W2RuPt (space group I4/mmm) by GGA-PBEsol -> bulk modulus 334 GPa